Computed values

Crystal & Space group & System & Functional & Remark & Isotropic hyperfine parameter a for zirconium-91 [MHz] \\
\hline
HfZrO4 & Pc & W on Hf's site next to a vacancy of Hf, polar orthorhombic phase, Hf and Zr in alternate (001) planes, charge -3, spin 1/2, about C1 symmetry, nucleus: Zr with 7 O at 1.94 to 2.46 Å, 3.87 Å from the atom with the most spin & DD-PBE0 on HSE06 geometries & hardly checked against measurements for such a metal; the isotropic part is numerically unsure by about 3 MHz; the isotropic part lacks core polarization & -5.90 \\
monoclinic zirconium oxide & P21/c & V(O)–Al(Zr) complex, charge +2, spin 1/2, on the O site with 3 Zr at a mean 2.09 Å, about C1 symmetry, nucleus: Zr with 6 O at 2.02 to 2.22 Å, 2.15 Å from the atom with the most spin & r2SCAN on HSE06 geometries & the isotropic part is numerically unsure by about 3 MHz; the isotropic part lacks core polarization; in a test radical the isotropic part was over 25% off the all-electron value & 13.5 \\